BiCu2LaO2Se2 [No. 99]
functional: r2SCAN
remark: signs depend on the cell's orientation
piezoelectric coefficient d15: -133 pC/N
piezoelectric coefficient d31: 0.0 pC/N
piezoelectric coefficient d33: -2.1 pC/N

terbium chromate(V) [No. 98]
functional: r2SCAN+U and HSE06
remark: signs depend on the cell's orientation
piezoelectric coefficient d14: -2.8 pC/N

N4WZn3 [No. 31]
functional: r2SCAN
remark: signs depend on the cell's orientation
piezoelectric coefficient d15: 2.2 pC/N
piezoelectric coefficient d24: 4.6 pC/N
piezoelectric coefficient d31: 2.1 pC/N
piezoelectric coefficient d32: 1.6 pC/N
piezoelectric coefficient d33: -3.7 pC/N

As2MgSr2 [No. 36]
functional: r2SCAN+rVV10 and r2SCAN
remark: signs depend on the cell's orientation
piezoelectric coefficient d15: -0.5 pC/N
piezoelectric coefficient d24: -11.9 pC/N
piezoelectric coefficient d31: 0.2 pC/N
piezoelectric coefficient d32: -10.2 pC/N
piezoelectric coefficient d33: 12.3 pC/N